Calculated properties

Crystal	Case	Functional	Ga-O Wiberg bond order (bond to the leaving group)	Intrinsic atomic orbital charge on the central Ga [e]	Intrinsic atomic orbital charge on the leaving O [e]	Ga-F Wiberg bond order (forming bond)
the second transition state in the aqueous cleavage of the Ga-O bond of Ga(OH)2(H2O)-OGa(OH)2(H2O) (a cluster model of Ga2O3) by HF2⁻ with NH4⁺	3 further explicit waters, etchant at 1 mol/L, its parts already together, a path on which the metal first binds the new group; at this point: Ga-F forms and H transfer	ωB97M-V/SMD//B3LYP-D4	0.50	1.38	-0.84	0.12